When Ca2Ag5Zn4 in Fmmm is calculated with r2SCAN, the formation energy is -0.17 eV/atom.